First-principles data

[optB88-vdW//rev-vdW-DF2] SiCl4* dissociation to SiCl3* + Cl* at the (110) surface of tungsten (remark: not checked against measurements): ΔEr (each adsorbed species calculated separately) = -2.59 eV
[HSE06 on r2SCAN geometries] amorphous multicomponent oxide with In, Ga and Zn cations in a mole ratio of 3:2:1, O atom (neighbours Ga at 1.82 Å (which has 3 O), Ga at 1.89 Å (4 O), In at 2.12 Å (6 O); 3.03 Å from the defect) at an O vacancy (charge +1; the missing O was bonded to 1 In and 2 Ga; nearest metals In at 2.1 Å, Ga at 2.2 Å, Ga at 2.4 Å, Ga at 3.2 Å and In at 3.8 Å) (remark: a learned potential made the glass; this form is never the stable one in HSE06): l = 0 component of the spin population in the atom's PAW augmentation sphere = 0.008 electrons, p-electron spin moment of the atom within its PAW sphere = 0.050 electrons
[r²SCAN] amorphous In-Ga-Zn oxide (In:Ga:Zn = 4:1:1), O atom (bonded to 1 In and 2 Ga; to 2 In and 2 Ga without the defect; 2.77 Å from the defect) at an O vacancy (charge +2; the missing O was bonded to 2 In and 2 Ga; nearest metals Ga at 2.2 Å, In at 2.3 Å, In at 2.5 Å, Ga at 2.8 Å and Zn at 3.3 Å) (remark: not checked against measurements; a learned potential made the glass; includes a lasting rearrangement of the glass; without the cell's charged background, about 0.2 eV higher per unit of positive charge; with the core hole its sign may differ): O 1s binding energy shift in the initial-state approximation, relative to the O mean in the pristine film = -0.02 eV, initial-state O 1s core-level shift (CLS) from the same atom's binding energy in the pristine structure = -0.71 eV
[HSE] wurtzite CdSe (P63mc), interstitial P (remark: this charge state isn't settled): distance between P and its nearest neighbor Se in the +3 charge state = 2.31 Å, distance between P and its nearest neighbor Se in the +1 charge state = 2.32 Å, distance between P and its nearest neighbor Se in the 0 charge state = 2.20 Å, distance between P and its nearest neighbor Se in the -1 charge state = 2.26 Å
[optB88-vdW//r2SCAN+rVV10] amorphous SiO2 with 4.1 OH/nm², reaction O-H* + Mo(PhEt)2 → O-Mo(PhEt)(PhEt·H)* (Mo(PhEt)2 = bis(ethylbenzene)molybdenum) at a full inhibitor layer of acetic acid (bound by AcOH + OH* → C2H3O2* + H2O; 3.4 per nm²), less one molecule per cell,, 1.45 nm² periodic slab model (remark: not checked against measurements; a structure isn't fully relaxed; an unconfirmed saddle; one patch of a glass that a learned potential made; the slab has a lower form): activation barrier relative to the adsorbed state = 1.85 eV
[ωB97X-D3(BJ)] gaseous WHCl, name: chlorohydridotungsten: charge on the W atom from Hirshfeld population analysis (HPA) = 0.32 e, charge on the H atom from Hirshfeld population analysis (HPA) = -0.12 e, charge on the Cl atom from Hirshfeld population analysis (HPA) = -0.19 e, Hirshfeld spin population on the W atom = 3.83, Hirshfeld spin population on the H atom = 0.03, Hirshfeld spin population on the Cl atom = 0.13
[HSE06 on r2SCAN geometries] a-InGaZnO4 obtained at a quenching rate of 3 K ps⁻¹, O atom (bonded to 1 In and 2 Zn; 3.64 Å from the defect) at an O vacancy holding one H (charge +1; as H on metal; the missing O was bonded to 1 In and 2 Ga; nearest metals Ga at 1.5 Å, Ga at 2.0 Å, In at 2.5 Å, In at 3.2 Å and Ga at 3.6 Å) (remark: such values missed their lab check; a learned potential made the glass; includes a lasting rearrangement of the glass; the sign means little, as η is near 1): oxygen-17 quadrupolar coupling C_Q = 2.01 MHz
[scalar-relativistic r2SCAN] silicon–strontium neutral-atom pair in isolation, lowest of the calculated electronic states: highest occupied orbital eigenvalue εH at 0.5 Å = -3.18 eV, highest occupied orbital eigenvalue εH at 0.6 Å = -3.94 eV, highest occupied orbital eigenvalue εH at 0.7 Å = -3.56 eV, highest occupied orbital eigenvalue εH at 0.8 Å = -4.20 eV, highest occupied orbital eigenvalue εH at 0.9 Å = -3.83 eV, highest occupied orbital eigenvalue εH at 1 Å = -3.61 eV
[LC-ωPBE-D3(BJ)/SMD//B3LYP-D4] aqueous cleavage of the Si-O bond of SiF3-OAs(OH)2 (a cluster model of arsenic-doped oxide) by water (helped by H3PO4), 3 additional explicit H₂O, etchant at 1 mol L⁻¹, associative reaction path (remark: this method missed its lab check; the change with temperature is unreliable): log₁₀(k_TST/s⁻¹) per bond (80 °C, [etchant] = 1 M) = 6.6, log₁₀(k_TST/s⁻¹) per bond (160 °C, [etchant] = 1 M) = 5.5
[PBEsol + Landauer transport] the fcc Rh(111) / MnP-type PtSi(010) junction, listed from the bottom up, matched at 16:3 surface cells, strained by up to 2.2%, each crystal's close-packed rows turned from the last one's by 8° (remark: the same calculation in r2SCAN missed its lab check on sharp joins of pure metals; an idealized interface): Sharvin-corrected specific resistance = 1.72 fΩ m², mean electron reflectivity seen from the lower Rh = 85.4 %, mean backscattering probability for electrons from the upper PtSi = 24.5 %, Landauer conductance divided by cross-sectional area = 0.3188 ×10¹⁵ S/m²
[a mean-field microkinetic model on optB88-vdW//rev-vdW-DF2 (worse than guessing on published processes)] WSi2 thermal ALD with alternating WCl6 and Si3H8 pulses, WCl6 first, on Si-terminated tetragonal WSi2(112), doses: 10 Pa for 2 s then 100 Pa for 10 s, with 5 s purges (remark: this model missed its lab check; some by-products' volatility is assumed; saturation is unsure, as dense layers rebuild the surface; no growth of WSi2, with solid WCl4 favoured; that may be false, as this functional puts deposition too far uphill): net growth per cycle of silicon at a deposition temperature of 100 °C = 0.00 atoms/nm², net growth per cycle of tungsten at a deposition temperature of 100 °C = 0.00 atoms/nm²
[HSE] phosphorus adatom on free-standing monolayer hexagonal BN (remark: lacks dispersion, which matters here; not checked against measurements): formation energy when neutral (from black P) = 3.33 eV
[HSE06 on r2SCAN+rVV10 geometries] h-BN-like bulk Al0.67Sc0.33N (layers kept flat) with 8.33% cation-site Mg and 8.33% anion-site O substitution, σ = 0, single SQS configuration, Al28Sc16Mg4N44O4 (remark: not checked against measurements): valence band edge relative to the wurtzite VBM, with levels aligned at the anions = 1.05 eV, CBM relative to wurtzite CBM (aligned at the anions) = -0.37 eV
[PBEsol on HSE06 geometries] baddeleyite (ZrO2), fluorine at the oxygen position, charge 0, spin 1/2, on the O site with 3 Zr at a mean 2.09 Å, about C1 symmetry, nucleus: Zr with 7 O at 2.03 to 2.29 Å, 3.95 Å from the atom with the most spin: ∫(ρ↑ − ρ↓) dV over the atom's Voronoi cell = 0.035 electrons
[r2SCAN molecular dynamics] graphite(0001) surface, one impact of a neutral 14 eV Ar atom, projectile launched 60° from the normal, aimed to miss one top-layer carbon atom by 1.74 Å and another by 1.03 Å, 0 K substrate, depths taken from the highest host atom, negative above it (remark: one trajectory, not a mean): depth z of the projectile 43.7 fs into the simulation = -1.97 Å, depth z of the projectile 51.1 fs into the simulation = -1.91 Å, depth z of the projectile 70.3 fs into the simulation = -2.11 Å, depth z of the projectile 89.6 fs into the simulation = -2.55 Å, depth z of the projectile 108.9 fs into the simulation = -3.06 Å, depth z of the projectile 128.1 fs into the simulation = -3.59 Å
[r2SCAN+rVV10] amorphous Si3N4 film surface with NH2 and NH site densities of 4.3 and 4.3 nm⁻², respectively, reaction N-H* + MoO2Cl2 → N-MoO2Cl* + HCl at a full inhibitor layer of CF3C2H4SH (bound by CF3C2H4SH + NH2* → C3H4SF3* + NH3; 3.4 per nm²), less one molecule per cell,, 1.16 nm² periodic slab model (remark: one patch of a glass that a learned potential made; the reference layer relaxed to a lower form; the slab has a lower form): min of the two reacting Mo-N distances at the TS = 2.15 Å, larger reactive Mo-N separation at the transition state = 2.17 Å, reacting N···H separation at the transition state = 1.36 Å, reacting Mo···Cl separation at the transition state = 3.90 Å, reacting H···Cl separation at the transition state = 1.53 Å
[r2SCAN+rVV10//rev-vdW-DF2] the reaction CHCC* → CH* + C2* on Co/Si-terminated CoSi2(110) (remark: the same calculation in rev-vdW-DF2 missed its lab check): energy barrier for the surface reaction from the adsorbed initial state = 1.75 eV
[DD-PBE0] one F atom replacing one O atom in amorphous In-Ga-Zn oxide (In:Ga:Zn atomic ratio 1:1:2), O site originally coordinated by two Ga at 1.80 and 1.88 Å and one Zn at 1.96 Å (remark: a learned potential made the glass; not checked against measurements; one site in one model): (1-/1+) transition level below the conduction band = -0.05 eV
[PBE0-D3(BJ)//ωB97X-D3(BJ)] the gas-phase ion-pair formation e⁻ + RuI2 → RuI⁺ + I⁻ + e⁻ (remark: not checked against measurements): thermochemical threshold Eth(0 K) = 7.61 eV
[r2SCAN on r2SCAN+rVV10 geometries] a free-standing (100) film of 8 cation layers cut from tetragonal (P42/nmc) Hf0.5Zr0.5O2, indexed on a 3.6 × 3.6 × 5.2 Å cell, Hf and Zr in alternate planes, with 2 H2O taken up on each face per 37 Å² cell (remark: not checked against measurements): excess energy over the bulk monoclinic (P21/c) polymorph and free H2O molecules at 0 K = 151.7 meV per cation, E(parent bulk) − E(monoclinic P21/c bulk) = 113.7 meV per cation
[HSE06 ΔSCF] Al2O3-covered, indium-terminated InP(001), Al atom (bonded to 5 O at 1.80 to 1.91 Å; 5.5 Å into the amorphous Al2O3 from the interface) in a stack (remark: atoms' shifts narrowly missed their lab check; one small model of the interface; the frozen core made Al's shifts 12% off in test molecules): ΔEB(Al 2p) referenced to the average line position inside the a-Al2O3 layer = 0.00 eV
[HSE06-D3//r2SCAN+rVV10] SiF4 on bare TiO2 anatase (101), coverage 0.86 per nm², reacted: split into SiF3 (on O and Ti) and F (on Ti), 1 Si-F bond opened (remark: not checked against measurements; other products may be lower): reactive chemisorption energy, gas-phase reference (negative = exothermic) = -1.25 eV
[LAK ΔSCF on r2SCAN geometries] amorphous In-Ga oxide (In:Ga = 1:5), Ga atom (neighbours O at 1.84, 1.87, 1.89, 1.94 and 2.10 Å; nearest metal Ga at 2.84 Å), defect-free, quenched sample 1 (remark: not checked against measurements; a learned potential made the glass): Ga 2p BE shift vs. mean Ga BE of the defect-free film = -0.52 eV
[PBE0-D3(BJ) on r2SCAN+rVV10 geometries] phosphosilicate glass (PSG) with P:Si = 1:8 (Si32P4O74 model), one HF molecule, most stable site in a single supercell, center 2.61 Å from the nearest unperturbed host atom, shortest guest–host distance d(H–O) = 1.53 Å (remark: not checked against measurements; the glass is a bond-switching model): energy of solution from the gas phase (negative if energetically favourable) = -0.61 eV